Computed values

- NiVTe2 (Pmna), (010) surface: r2SCAN+rVV10 E_surf 0.2 J/m²
- HfTiMn4 (20-25) surface (No. 160): r²SCAN E_surf 2.3 J/m²
- Cs2ScInSn3 (1 0 1) surface (No. 62): r²SCAN E_surf 0.1 J/m²
- SrMn2Co2GaAl2As (0 0 1) surface (No. 99): r²SCAN E_surf 0.9 J/m²
- Nb4Mn6BeZn (0001) surface (No. 164): r²SCAN E_surf 2.5 J/m²
- MgB6H5 (0 3 1) surface (No. 74): r²SCAN E_surf 0.4 J/m²
- Na3Sr5Nb4V4O24 (1 1 -2) surface (No. 5): r²SCAN E_surf 1.2 J/m²
- NbFe2C2 (2 0 1) surface (No. 164): r²SCAN E_surf 1.9 J/m²
- Mn2C (1 2 0) surface (No. 58): r²SCAN E_surf 2.1 J/m²
- CuScS2 (P3m1), (01-12) surface: r²SCAN E_surf 0.6 J/m²
- Rh2FeIn (3 3 1) surface (No. 225): r²SCAN E_surf 1.8 J/m²
- LuBiMn2Si2O10 (1 0 0) surface (No. 5): r²SCAN E_surf 0.7 J/m²